At the PBEsol level, tetragonal YScGa (space group No. 129) shows an average DOS within approximately ±0.2 eV of the Fermi level of 1.575 states/eV per atom, a polycrystalline shear modulus in the Voigt-Reuss-Hill approximation of 26.71 GPa, an isotropic Young's modulus in the Voigt–Reuss–Hill (VRH) scheme of 70.60 GPa, a c11 of 85.92 GPa, a c12 of 59.57 GPa and a c13 of 51.26 GPa.
At the r²SCAN level, ZrIr2Ga (space group I4/mmm) shows an average DOS within approximately ±0.2 eV of the Fermi level of 0.233 states/eV per atom, an average Fermi velocity of 8.618 10⁵ m/s, a direction-averaged Drude plasma frequency of 5.517 eV, an intraband plasma energy for polarisation parallel to the basal plane of 2.441 eV, a free-carrier plasma energy in the c direction of 8.910 eV and a ρ0λ averaged over transport directions of 14.61 10⁻¹⁶ Ω m².
At the HSE06 level, SrMgPdGe2 (space group I-4m2) shows an average DOS within approximately ±0.2 eV of the Fermi level of 0.258 states/eV per atom.
At the r2SCAN+rVV10 level, trigonal CMo2 (space group No. 164) shows an average DOS within approximately ±0.2 eV of the Fermi level of 0.462 states/eV per atom and an average Fermi velocity of 6.562 10⁵ m/s.